Calculated properties

r2SCAN meta-GGA predicts that niobium substituting for hafnium neighboring nitrogen in an interstitial position in monoclinic HfO2 (space group P21/c) (net charge +2 e) (remark: such values missed their lab check) has an initial-state ΔEB(O 1s), defective minus perfect crystal, for a single atom 1.5 Å from the defect centre (lower signed value of 2 site types there) of 3.00 eV, an initial-state chemical shift of the oxygen 1s binding energy, referenced to the perfect lattice, for the atom with the higher value of 2 distinct kinds lying 1.5 Å from the centre of the defect of 3.11 eV, an initial-state O 1s BE shift vs. pristine bulk (one atom, 2.2 Å from defect center) of 0.77 eV, an initial-state O 1s BE shift vs. pristine bulk (one atom, 2.3 Å from defect center) of 0.89 eV, an initial-state O 1s BE shift vs. pristine bulk (one atom, 2.4 Å from defect center) of 0.76 eV and an initial-state O 1s BE shift vs. pristine bulk (one atom, 2.8 Å from defect center) of 0.92 eV.

r2SCAN meta-GGA gives calcium substituting for aluminum neighboring hydrogen in an interstitial position in alpha-Al2O3 (net charge 0 e) (remark: such values missed their lab check) an initial-state O 1s BE shift vs. pristine bulk (one atom, 2.8 Å from defect center) of -0.76 eV, an initial-state O 1s BE shift vs. pristine bulk (one atom, 3.3 Å from defect center) of 0.10 eV, an initial-state ΔEB(O 1s), defective minus perfect crystal, for a single atom 3.4 Å from the defect centre (lower signed value of 2 site types there) of -0.84 eV, an initial-state chemical shift of the oxygen 1s binding energy, referenced to the perfect lattice, for the atom with the higher value of 2 distinct kinds lying 3.4 Å from the centre of the defect of 0.19 eV, an initial-state O 1s BE shift vs. pristine bulk (one atom, 4.8 Å from defect center) of -0.31 eV and an initial-state O 1s BE shift vs. pristine bulk (one atom, 5.3 Å from defect center) of -0.34 eV.

r2SCAN meta-GGA gives strontium substituting for hafnium neighboring strontium substituting for hafnium in ZrHfO4 (space group Pc) (polar orthorhombic, layer-by-layer Hf/Zr ordering on (001), defect charge -2) (remark: such values missed their lab check) an initial-state ΔEB(O 1s), defective minus perfect crystal, for a single atom 4.2 Å from the defect centre (lower signed value of 2 site types there) of -0.68 eV and an initial-state chemical shift of the oxygen 1s binding energy, referenced to the perfect lattice, for the atom with the higher value of 2 distinct kinds lying 4.2 Å from the centre of the defect of -0.56 eV.

r2SCAN meta-GGA gives phosphorus substituting for silicon neighboring yttrium substituting for zirconium in tetragonal ZrSiO4 (space group I41/amd) (net charge 0 e) (remark: such values missed their lab check) an initial-state chemical shift of the O 1s binding energy with respect to the defect-free host, averaged over 2 atoms located 4.6 Å from the center of the defect of 0.07 eV.

r2SCAN meta-GGA gives lithium substituting for gallium neighboring sulfur substituting for oxygen in beta-Ga2O3 (space group C2/m) (charge state 0, Ga site with 4 O neighbours at 1.84–1.87 Å and O site with 3 Ga neighbours at 1.84–1.94 Å) (remark: such values missed their lab check) an initial-state O 1s BE shift vs. pristine bulk (one atom, 1.3 Å from defect center) of 0.92 eV, an initial-state O 1s BE shift vs. pristine bulk (one atom, 2.0 Å from defect center) of -1.48 eV, an initial-state O 1s BE shift vs. pristine bulk (one atom, 2.1 Å from defect center) of -1.16 eV, an initial-state ΔEB(O 1s), defective minus perfect crystal, for a single atom 3.3 Å from the defect centre (lower signed value of 2 site types there) of -0.19 eV, an initial-state chemical shift of the oxygen 1s binding energy, referenced to the perfect lattice, for the atom with the higher value of 2 distinct kinds lying 3.3 Å from the centre of the defect of 0.19 eV and an initial-state O 1s BE shift vs. pristine bulk (one atom, 3.4 Å from defect center) of 0.15 eV.

r2SCAN meta-GGA predicts that tantalum substituting for zirconium neighboring the oxygen self-interstitial in monoclinic ZrO2 (space group P21/c) (net charge -1 e) (remark: such values missed their lab check) has an initial-state O 1s BE shift vs. pristine bulk (one atom, 1.0 Å from defect center) of -0.61 eV, an initial-state O 1s BE shift vs. pristine bulk (one atom, 1.9 Å from defect center) of -0.21 eV, an initial-state O 1s BE shift vs. pristine bulk (one atom, 2.0 Å from defect center) of -0.08 eV, an initial-state O 1s BE shift vs. pristine bulk (one atom, 2.1 Å from defect center) of -0.22 eV, an initial-state O 1s BE shift vs. pristine bulk (one atom, 2.4 Å from defect center) of 0.01 eV and an initial-state O 1s BE shift vs. pristine bulk (one atom, 2.5 Å from defect center) of 0.18 eV.

r2SCAN meta-GGA gives aluminum substituting for zinc neighboring copper substituting for zinc in wurtzite ZnO (space group P63mc) (net charge 0 e) (remark: such values missed their lab check) an initial-state O 1s BE shift vs. pristine bulk (one atom, 1.2 Å from defect center) of -0.35 eV, an initial-state O 1s BE shift vs. pristine bulk (one atom, 2.4 Å from defect center) of -0.16 eV, an initial-state ΔEB(O 1s), defective minus perfect crystal, for a single atom 2.5 Å from the defect centre (lower signed value of 2 site types there) of -0.49 eV, an initial-state chemical shift of the oxygen 1s binding energy, referenced to the perfect lattice, for the atom with the higher value of 2 distinct kinds lying 2.5 Å from the centre of the defect of 0.37 eV, an initial-state O 1s BE shift vs. pristine bulk (one atom, 2.6 Å from defect center) of 0.33 eV and an initial-state ΔEB(O 1s), defective minus perfect crystal, for a single atom 3.4 Å from the defect centre (lower signed value of 2 site types there) of -0.19 eV.

r2SCAN meta-GGA predicts that antimony substituting for germanium neighboring a germanium vacancy in tetragonal GeO2 (net charge -3 e) (remark: such values missed their lab check) has an initial-state chemical shift of the O 1s binding energy with respect to the defect-free host, averaged over 2 atoms located 1.4 Å from the center of the defect of -2.21 eV, an initial-state chemical shift of the O 1s binding energy with respect to the defect-free host, averaged over 2 atoms located 2.4 Å from the center of the defect of -2.41 eV, an initial-state chemical shift of the O 1s binding energy with respect to the defect-free host, averaged over 2 atoms located 2.5 Å from the center of the defect of -0.54 eV, an initial-state chemical shift of the O 1s binding energy with respect to the defect-free host, averaged over 2 atoms located 3.1 Å from the center of the defect of -2.84 eV, an initial-state Ge 2p BE shift vs. pristine bulk (one atom, 3.1 Å from defect center) of -1.08 eV and an initial-state chemical shift of the O 1s binding energy with respect to the defect-free host, averaged over 2 atoms located 3.2 Å from the center of the defect of -0.58 eV.

r2SCAN meta-GGA gives aluminum substituting for lanthanum neighboring a lanthanum vacancy in hexagonal La2O3 (space group P-3m1) (net charge -3 e) (remark: such values missed their lab check) an initial-state O 1s BE shift vs. pristine bulk (one atom, 4.3 Å from defect center) of -0.64 eV, an initial-state O 1s BE shift vs. pristine bulk (one atom, 4.4 Å from defect center) of -0.59 eV, an initial-state O 1s BE shift vs. pristine bulk (one atom, 4.6 Å from defect center) of -0.58 eV, an initial-state O 1s BE shift vs. pristine bulk (one atom, 4.8 Å from defect center) of -0.22 eV and an initial-state O 1s BE shift vs. pristine bulk (one atom, 5.2 Å from defect center) of -0.54 eV.

r2SCAN meta-GGA predicts that boron substituting for magnesium neighboring a magnesium vacancy in rock-salt MgO (net charge -1 e) (remark: such values missed their lab check) has an initial-state chemical shift of the O 1s binding energy with respect to the defect-free host, averaged over 2 atoms located 3.6 Å from the center of the defect of -1.10 eV.

r2SCAN meta-GGA predicts that zirconium substituting for yttrium neighboring an yttrium vacancy in cubic Y2O3 (space group Ia-3) (q = -2, Y sites with Y–O = 2.28 Å (×6) and Y–O = 2.25–2.33 Å (×6), respectively) (remark: such values missed their lab check) has an initial-state O 1s BE shift vs. pristine bulk (one atom, 1.5 Å from defect center) of -0.72 eV, an initial-state O 1s BE shift vs. pristine bulk (one atom, 1.6 Å from defect center) of -0.56 eV, an initial-state O 1s BE shift vs. pristine bulk (one atom, 2.9 Å from defect center) of -0.20 eV, an initial-state ΔEB(O 1s), defective minus perfect crystal, for a single atom 3.0 Å from the defect centre (lower signed value of 2 site types there) of -1.21 eV, an initial-state chemical shift of the oxygen 1s binding energy, referenced to the perfect lattice, for the atom with the higher value of 2 distinct kinds lying 3.0 Å from the centre of the defect of -0.34 eV and an initial-state ΔEB(O 1s), defective minus perfect crystal, for a single atom 3.3 Å from the defect centre (lower signed value of 2 site types there) of -1.21 eV.